1. V_N near the SiO2/Si3N4 interface, site in the amorphous Si3N4 film, 2.4 Å off interface 2, CN = 3 (Si): TASK (remark: one site in one model; shallow levels aren't counted) lowest-formation-energy charge state with the Fermi level at the valence band edge of amorphous Si3N4 1 e, thermodynamically stable charge state for E_F at the a-Si3N4 CBM -1 e
2. perovskite SrTiO3 with 1 Zr for Ti in 4 formula units, (001) film clamped to the lattice of LaNiO3, space group P4, pseudocubic axes a ≤ b: DFT-LDA (remark: not checked against measurements; for one orientation of the dopants; the cell is polar, so this may be a frozen ferroelectric's response; omits the quantum motion that keeps real SrTiO3 non-polar; includes local shifts around the defects) polarization estimated from nominal ionic charges 15.0 μC/cm²
3. α-cristobalite SiO2(101) surface with 4.9 single silanol groups per nm², C atom (in C6H17HfN2; bonded to 2 H, N and C; one of 2 alike) of the adsorbed product of the step O-Hf(NEtMe)3* + H2 → O-HfH(NEtMe)2* + HNEtMe (earlier: Hf(NEtMe)4 binds at O-H and loses NEtMe as HNEtMe), θ = 0.61 nm⁻²: HSE06 ΔSCF on r2SCAN+rVV10 geometries (remark: its lab check passed, but had no case like this; the product may have lower forms) C 1s BE (vs. E_vac of the adsorbate-free surface, one-point calibration to experiment) 290.64 eV
4. Mg/Sn co-substituted wurtzite AlN with cation-site fractions of 4.17% Mg and 4.17% Sn, zero stress, single Al44Mg2Sn2N48 SQS, homogeneous polarization switching via the nonpolar h-BN-like phase: r2SCAN+rVV10 (remark: this method missed its lab check; real films switch at far lower fields) homogeneous-switching coercive field from the path's steepest slope, forward 30.2 MV/cm, backward-switching intrinsic E_c, from the steepest gradient of the energy–polarization path 30.2 MV/cm
5. the reaction CH3NC(CH2)NCH2* → CH3NCCH2* + CH2N* on Si-terminated NiSi2(111): optB88-vdW//rev-vdW-DF2 (remark: the same calculation in rev-vdW-DF2 missed its lab check) activation barrier relative to the adsorbed reactant 0.99 eV
6. Ni-doped Al(111) (one substitutional Ni in the topmost layer): r2SCAN+rVV10 on rescaled rev-vdW-DF2 geometries (remark: the same calculation in rev-vdW-DF2 missed its lab check on pure metals) Ni-for-Al replacement energy (reference states: ferromagnetic solid for Ni, elemental solid for Al) -0.53 eV, ΔE_seg (this site minus the equivalent site at 4.7 Å depth) 0.16 eV
7. C at the Σ5 (310)[001] symmetric tilt grain boundary in fcc Cu, interstitial, 2.47 solute atoms per nm²: r2SCAN meta-GGA shortest C–Cu interatomic distance 1.94 angstrom, Bader charge q_B of the C impurity -1.05 e, change in grain boundary normal expansion with respect to the clean boundary 0.11 angstrom
8. Ta (Im-3m), free-standing 0.7 nm thick (110) film, 3 atomic layers, with 6.5 O atoms/nm² adsorbed in an ordered layer on the top face: PBEsol on rescaled r2SCAN geometries (remark: not checked against measurements) energy of adsorption per oxygen atom from 1/2 O2, negative when bound, neglecting zero-point vibrations -4.91 eV
9. chlorinated (-111) facet of m-HfO2 carrying 9.2 Cl per square nanometre, reaction Hf* + 4 Cl* + 4 HCOOH(g) → Hf vacancy + Hf(HCOO)4(g) + 4 HCl(g) at a top Hf atom (originally bonded to 4 O and 3 Cl), A = 1.31 nm² per surface cell: rev-vdW-DF2//r2SCAN+rVV10 (remark: r2SCAN+rVV10 missed its lab check on which materials etch; includes the strain of a crowded layer; may include a rearrangement of the surface) overall reaction energy, normalised to the number of atoms removed 0.87 eV
10. wurtzite CdSe (P63mc), As on Se's site: r2SCAN+rVV10 N_unpaired (q = +3) 0.0, N_unpaired (q = +1) 0.0, N_unpaired (q = 0) 1, N_unpaired (q = -1) 0.0
11. W(110) (clean surface), reaction [C5H4N]* + Mo(PhEt)2 → [C5H4N]Mo(PhEt)* + PhEt (Mo(PhEt)2 = bis(ethylbenzene)molybdenum) at a full inhibitor layer of pyridine (bound by pyridine → C5H4N* + ½ H2; 4.7 per nm²), less one molecule per cell,, surface cell area 1.48 nm², p = 10 Pa: transition-state theory on r2SCAN+rVV10 (remark: not checked against measurements; from a constrained structure, not a true saddle; the top may be a constrained point on the way into the layer; with estimated vibrations) log10(A / s⁻¹) for the reaction from the adsorbed state at 250 °C 11.6, log10 of the first-order rate constant for reaction of the adsorbed species, in s⁻¹, at 250 °C -11.0
12. the reaction 1/2 [Cu(iPr-amd)]2(g) + 25/6 [AlH(CH3)2]2(g) → CuAl2(s) + 1/3 Al(iPr-amd)(CH3)2(g) + 2/3 AlH2(iPr-amd)(g) + 16/3 Al(CH3)3(g) + 7/2 H2(g), iPr-amd: N,N'-diisopropylacetamidinate: ωB97M-V with measured sublimation enthalpies and rev-vdW-DF2's formation energy of the solid (remark: this method missed its lab check) change in enthalpy on reaction, ΔH, at 298 K 0.60 eV
13. on Ru(10-15), the step SiHOC(CH3)(CHC(CH3)(O))(a) → acac(a) + SiH(a), acac: acetylacetonate: r2SCAN+rVV10//rev-vdW-DF2 (remark: the same calculation in rev-vdW-DF2 missed its lab check; a bond is so stretched that an adsorbate may be little more than its pieces; the saddle has no imaginary mode on a rigid slab; a lower path, on which other bonds change too, may exist; the barrier may be far too high, as the path may not begin at the reactant's lowest pose; the saddle is mainly another motion than the bond's breaking) activation barrier relative to the adsorbed reactant 1.37 eV
14. gas-phase dissociation SiCl(OMe) → SiCl + OCH3: ωB97M-V//ωB97X-D3(BJ) (remark: not checked against measurements) dissociation energy at 0 K 4.82 eV
15. non-crystalline InGaZnO4, O atom (bonded to 1 In, 2 Ga and 1 Zn; 3.33 Å from the defect) at an O vacancy holding one H (charge -1; as H on metal; the missing O was bonded to 2 In, 1 Ga and 1 Zn; nearest metals In at 1.6 Å, In at 2.0 Å, Zn at 2.2 Å, Ga at 3.3 Å and Ga at 3.4 Å): r2SCAN meta-GGA (remark: not checked against measurements; a learned potential made the glass; metals trap two of the electrons, and in HSE06 such forms are almost never as stable as charge +1; without the cell's charged background, about 0.2 eV higher per unit of positive charge; with the core hole its sign may differ) O 1s BE shift (initial state only) vs. mean O BE of the defect-free film 0.10 eV, ΔE_B(O 1s, initial state) with respect to the same site in the defect-free cell -0.30 eV
16. indium arsenide (InAs), Na_i: r2SCAN+rVV10 with HSE06 band edges + a hydrogenic model with r2SCAN's band mass (remark: a lower state may be missing; spin-orbit coupling matters here, and is left out; this method missed its lab check) ε(+/0) − E_v 0.42 eV, E_c − ε(+/0) 0.00 eV
17. adsorbed Si2H6 on the Ni/Si-terminated (111) surface of NiSi at a cyclopentadienyl precoverage of 1.9 nm⁻², lateral cell area: 1.54 nm²: RPBE//rev-vdW-DF2 (remark: the same calculation in rev-vdW-DF2 missed its lab check on clean surfaces; an adsorbed state may be short-lived; the clean surface's cell may differ in width; it binds differently on the clean surface) adsorption energy difference from the bare surface (positive if weaker) -0.13 eV
18. alpha-Al2O3 (R-3c), Br on O's site, charge +1: r2SCAN meta-GGA off-center displacement of Br 0.18 angstrom
19. MoOCl + I⁺ dissociation channel of isolated MoOClI⁺: ωB97M-V//ωB97X-D3(BJ) (remark: not checked against measurements; includes a large, rough spin-orbit shift) fragmentation energy at 0 K 4.23 eV
20. reactant complex of the gas-phase protolysis Pt(CH3)2(cod) + HCl → Pt(CH3)(cod)Cl + CH4, singlet; cod: 1,5-cyclooctadiene: ωB97M-V//ωB97X-D3(BJ) (remark: not checked against measurements) relative enthalpy at 298 K (vs. separated reactants) -27.2 kJ mol⁻¹
21. boron nitride (BN) (P-6m2): optB88-vdW//rev-vdW-DF2 (remark: not checked against measurements) formation free energy at 200 °C with harmonic phonons, referenced to α-boron and gaseous N2 at 1 bar -1.134 eV per atom, formation free energy at 300 °C with harmonic phonons, referenced to α-boron and gaseous N2 at 1 bar -1.088 eV per atom, formation free energy at 400 °C with harmonic phonons, referenced to α-boron and gaseous N2 at 1 bar -1.042 eV per atom
22. amorphous oxide with a metal composition of In:Ga:Zn = 3:1:2, O atom (neighbours Ga at 1.90 Å (which has 4 O), Zn at 1.96 Å (3 O), Zn at 2.08 Å (4 O), In at 2.26 Å (5 O); 2.98 Å from the defect) at an O vacancy (charge +2; the missing O was bonded to 1 In and 2 Zn; nearest metals Zn at 2.2 Å, In at 2.6 Å, Zn at 2.9 Å, Zn at 3.2 Å and In at 3.2 Å), broadened by 1 eV, energy scale aligned to the experimental peak of ZnO: r2SCAN with a full core hole (remark: not checked against measurements; a learned potential made the glass) O K-edge absorption intensity at the top of peak 1 of 2 (as a cross section) 1.24 Mb, X-ray absorption cross-section σ at the 2nd of 2 O K-edge peaks 0.95 Mb
23. a free-standing (011) film of 8 cation layers cut from polar orthorhombic (Pca21) Hf0.5Zr0.5O2, polar axis c, Hf and Zr in alternate planes, at -3% biaxial strain, with 1 × (OH⁻ added on the positive face and H⁺ added on the negative face) per 35 Å² cell: one-shot HSE06 on r2SCAN+rVV10 orbitals and geometries (remark: not checked against measurements; sensitive to the arrangement of H; the k-mesh can miss a band edge) electron affinity χ of the positively poled surface, referenced to the bulk conduction band minimum 2.11 eV, electron affinity χ of the negatively poled surface, referenced to the bulk conduction band minimum 1.21 eV
24. amorphous In-Ga-Zn oxide (In:Ga:Zn = 1:3:6), O atom (bonded to 1 In, 1 Ga and 2 Zn; 3.17 Å from the defect) at an O vacancy holding two H (charge 0; as two H on metals; the missing O was bonded to 1 Ga and 3 Zn; nearest metals Zn at 2.0 Å, Zn at 2.1 Å, Ga at 2.6 Å, Zn at 2.8 Å and Zn at 3.3 Å): HSE06 on r2SCAN geometries (remark: such values missed their lab check; a learned potential made the glass) electric quadrupole coupling constant C_Q of the O-17 nucleus -3.28 MHz
25. wurtzite GaN doped with 16.7% Lu on the cation sites, (0001) film, biaxial strain ε = 0%, one quasi-random cation arrangement in a Ga40Lu8N48 cell: DFT (PBEsol) (remark: not checked against measurements) static dielectric constant perpendicular to c at fixed strain 10.64, static k value along c at fixed strain 12.34
26. Si30C10O55H30 model of organosilicate glass (SiCOH) with a methyl-to-silicon ratio of 1:3, reaction Si-O + NH3 → Si-NH2 + H-O of one molecule with one Si-O bond, reaction product at one 1.63 Å bond chosen for a low-energy saddle point, where the attacked Si had 4 O neighbours and the leaving O had 2 Si, its other bond lying at 126° to this one: r2SCAN+rVV10 (remark: the glass is a bond-switching model) distance between the attacked Si and the leaving O 2.83 angstrom, distance between the attacked Si and the N of the molecule 1.73 angstrom, r(N_mol···H_transferred) 1.58 angstrom, distance between the leaving O and the transferred H 1.01 angstrom
27. N/Ti-terminated TiN(100) with adsorbed TiF2: rev-vdW-DF2 minimum adsorbate–surface Ti–N distance 1.86 angstrom, minimum Ti-Ti bond length between adsorbate and surface 2.92 angstrom, minimum adsorbate–surface F–Ti distance 2.23 angstrom, titanium–fluorine bond length in the adsorbate 1.90 angstrom
28. dissociation of TiF⁻ into Ti and F⁻ in the gas phase: ωB97M-V//ωB97X-D3(BJ) (remark: not checked against measurements; a ground state's spin is unsure) fragmentation energy at 0 K 3.37 eV
29. SiH3F adsorbed on Si-terminated PtSi(011) (axes b < a < c): detailed balance with unit sticking on rev-vdW-DF2 (remark: this method missed its lab check on binding energies) log10 k_des (s⁻¹) at 200 °C 12.5, log10 k_des (s⁻¹) at 300 °C 12.7, log10 k_des (s⁻¹) at 400 °C 12.9
30. adsorbate-free Pt(111), one impact of a neutral 4 eV Xe atom, incident angle 45° (0° = normal), undeflected path 1.17 Å from one Pt and 1.94 Å from a second, both in the top layer, sample at 0 K, depths referenced to the topmost host atom, negative outward: r2SCAN molecular dynamics (remark: one trajectory, not a mean) potential energy gain after 1.3 fs -0.07 eV, potential energy gain after 27.2 fs -0.10 eV, potential energy gain after 53.6 fs -0.11 eV, potential energy gain after 80.2 fs 0.03 eV, potential energy gain after 107.7 fs 0.48 eV, potential energy gain after 137.3 fs 1.53 eV
31. Si-doped monoclinic Hf0.5Zr0.5O2 (P21/c) with 6.25% of cation sites substituted, coherent with the (111) plane of the polar phase at -1% biaxial strain, in its own most stable orientation, one SQS supercell (Hf15Zr15Si2O64): DFT-LDA (remark: not checked against measurements; the monoclinic phase is strongly distorted) mean strain-clamped static permittivity, electronic plus ionic 22.9, ε_r,⊥ (static, clamped), long axis ~55° and twofold axis ~55° to the film's normal, normal within its acute angle 20.6, direction-averaged optical permittivity 5.05, minimum principal value of the static relative permittivity tensor at fixed strain 16.4, ε_2^S (static, ε_1^S ≤ ε_2^S ≤ ε_3^S, principal values) 22.3, largest eigenvalue of the static dielectric tensor at fixed strain 30.0
32. HCl-mediated Si–N bond cleavage in the SiF3-NHSiH3 cluster model of SiN_x in water, 3 additional explicit water molecules, 1 M preassociated etchant, associative pathway: ωB97M-V/C-PCM//B3LYP-D4 (remark: this method missed its lab check; ωB97M-V's Si-N barriers are far below those from measured etch rates) Gibbs energy of activation at 25 °C taken as the largest increase from the reactants or any preceding minimum on or off the reaction path 72.1 kJ mol⁻¹, log10 of the per-bond transition state theory rate in s⁻¹ at 25 °C with 1 M preformed etchant complex 0.2